- B2 Cd1 O3 S3 Zr1 in #1: HISS effective mass of electrons 1.43 m_e